amorphous InGaZnO4 bearing 6.9 OH groups per square nanometer, In atom (in C5H8InO3; bonded to 3 O, and to 2 O of the surface) of the adsorbed product of the step O-In(acac)2* + H2O → O-In(OH)(acac)* + Hacac (earlier: In(acac)3 binds at O-H and loses acac as Hacac), areal coverage of 0.86 per square nanometer by r2SCAN+rVV10 (remark: one small patch, and a learned potential made the glass; the surface is metastable, as it has a lower form; the product may have lower forms) => shortest bond length In-O 2.02 Å, longest bond length In-O 2.17 Å, shortest bond length In-O (to the surface) 2.09 Å, longest bond length In-O (to the surface) 2.16 Å, height above the adsorbate-free surface's top heavy atom 1.0 Å